Calculated properties

When unstrained Fe3N (P6322) is measured, the saturation moment per atom is 1.51 μB (average per Fe atom). With DFT-PBEsol, we obtain for Fe3N (P6322) (-1% biaxial strain in the (11-20) plane) a total magnetic moment per atom of 1.44 μB per atom.

With DFT-r2SCAN, we obtain for Fe₅CoPtCu (P4/mmm) a total magnetic moment per atom of 2.04 μB per atom.

Experimentally, unstrained Ba2FeMoO6 (double perovskite, Fm-3m) has a saturation moment per atom of 0.3 μB (polycrystal, high-field value, low temperature, SQUID magnetometry). Calculations on cubic double perovskite barium iron molybdate (+1.5% uniaxial deformation along [111]) with LDA+U yield a total magnetic moment per atom of 0.40 μB per atom.

With DFT-PBEsol, we obtain for MnFePtPd (Cmmm) (remark: doubtful) a total magnetic moment per atom of 1.81 μB per atom.

With DFT-r2SCAN, we obtain for Cr5FeSe3Te3 (P3m1) (-0.5% biaxial strain in the (0001) plane) a total magnetic moment per atom of 1.78 μB per atom.

With DFT-PBEsol, we obtain for copper chromium disulfide (R-3m) a total magnetic moment per atom of 0.00 μB per atom.

Calculations on RuFeCTe (Pmn2₁) with DFT-r2SCAN yield a total magnetic moment per atom of 0.00 μB per atom.

With DFT-PBEsol, we obtain for CoAg₂Al₃ (P3m1) (-3% uniaxial deformation along [1-100]) a total magnetic moment per atom of 0.08 μB per atom.

With DFT (LDA), we obtain for VNCl (Cmmm) (under 6 GPa pressure) a total magnetic moment per atom of 0.12 μB per atom.

Calculations on H12CuSnN2O6 (P-1) (+3% biaxial strain in the (100) plane) with MS2 yield a total magnetic moment per atom of 0.05 μB per atom.

With PBE+U, we obtain for MgMn₃Cr₄O₁₂ (Im-3) a total magnetic moment per atom of 1.15 μB per atom.

Calculations on Y₂FeO₄ (Pbca) with PBE+U yield a total magnetic moment per atom of 0.00 μB per atom.

With DFT-r2SCAN, we obtain for IrCo₂ (I4/mcm) a total magnetic moment per atom of 1.56 μB per atom.

Calculations on MnPtPdNi₅ (Pmmm) with DFT-r2SCAN yield a total magnetic moment per atom of 1.02 μB per atom.

Calculations on a sheet of MnI2 (+2% uniaxial strain along a shortest lattice vector) with DFT-PBE yield a total magnetic moment per atom of 0.00 μB per atom.

With DFT-PBEsol, we obtain for Co₂NiCu (Imm2) (shear strain of +3.6% between the [100] and [010] directions) a total magnetic moment per atom of 0.96 μB per atom.

Calculations on ordered Cs₀.₅Na₃.₅FeO₃ (C2/m) with DFT-r2SCAN yield a total magnetic moment per atom of 0.50 μB per atom.

With rVV10, we obtain for Fe₂CoNi (Fm-3m) (under 3 GPa pressure) a total magnetic moment per atom of 1.91 μB per atom.

With DFT-r2SCAN, we obtain for LuNiF₆ (P4₂/mcm) a total magnetic moment per atom of 0.38 μB per atom.

Calculations on CrNbAs2Cl2 (P2/m) with DFT-HSE06 yield a total magnetic moment per atom of 0.00 μB per atom.

Calculations on Co₂PdNi₄ (R-3m) with DFT-PBE (remark: doubtful) yield a total magnetic moment per atom of 0.90 μB per atom.

With WC, we obtain for MgMn (Pm-3m) a total magnetic moment per atom of 0.00 μB per atom.

Calculations on VIrSi (P-62m) with DFT-PBE yield a total magnetic moment per atom of 0.45 μB per atom.

Calculations on K₃Re₂OBr₁₀ (I4/mmm) (-3% uniaxial deformation along [001], cell otherwise fixed) with DFT-PBE yield a total magnetic moment per atom of 0.18 μB per atom.